Computed values

Au4Ag4Sn (space group I4/mmm) / DFT (PBEsol) / DOS within ~0.2 eV of EF: 0.271 states/eV per atom
Ta2P3 (space group C2/m) / HSE06 hybrid DFT / DOS within ~0.2 eV of EF: 0.381 states/eV per atom
CuTi4Al5 (space group P4/mmm) / HSE06 hybrid DFT / DOS within ~0.2 eV of EF: 0.484 states/eV per atom
Ni2AuIn2 (space group P3m1), at 8 GPa / DFT-LDA / DOS within ~0.2 eV of EF: 0.489 states/eV per atom
NiAu8 (space group I4/mmm) / DFT (PBEsol) / DOS within ~0.2 eV of EF: 0.397 states/eV per atom
Mg2PtAl (space group P63/mmc) / OFR2 / DOS within ~0.2 eV of EF: 0.281 states/eV per atom
NaCl-type mercury selenide / r2SCAN meta-GGA / DOS within ~0.2 eV of EF: 0.507 states/eV per atom / average Fermi velocity: 6.120 10⁵ m/s
Au4AgGa (space group Cmmm) / DFT (PBEsol) / DOS within ~0.2 eV of EF: 0.273 states/eV per atom
CoPtNi6 (space group P-6m2) / r2SCAN+rVV10 / DOS within ~0.2 eV of EF: 1.418 states/eV per atom / spin polarization near EF: -78.97 % / maximum atom-resolved spin moment: 2.097 Bohr magnetons
PdCuSn4 (space group P4/mmm) / r2SCAN meta-GGA / DOS within ~0.2 eV of EF: 0.344 states/eV per atom / GH: 16.87 GPa / modulus of elasticity (Hill average): 47.34 GPa / c11: 100.1 GPa / c12: 80.03 GPa / c13: 63.09 GPa
Ba2Pd6SiAs (space group R-3m) / optB86b-vdW / DOS within ~0.2 eV of EF: 0.414 states/eV per atom
AgCo4 (space group I4/m) / r2SCAN meta-GGA / DOS within ~0.2 eV of EF: 0.783 states/eV per atom / spin polarization near EF: -68.70 % / maximum atom-resolved spin moment: 1.888 Bohr magnetons
IrCu5 (space group R32) / r2SCAN+rVV10 / DOS within ~0.2 eV of EF: 0.441 states/eV per atom
La2Cu4P3 (space group I-4m2) / optB86b-vdW / DOS within ~0.2 eV of EF: 0.530 states/eV per atom
D022 NbPd3 (space group I4/mmm), ε_biax = -3% in the (110) plane / DFT (PBEsol) / DOS within ~0.2 eV of EF: 0.462 states/eV per atom / average Fermi velocity: 4.553 10⁵ m/s / strain-induced change in total energy: 37.42 meV/atom / mean in-plane stress σ∥ (positive = tensile): -13.37 GPa
TiIrRhIn (space group I-4m2) / DFT (PBEsol) / DOS within ~0.2 eV of EF: 0.302 states/eV per atom / average Fermi velocity: 6.331 10⁵ m/s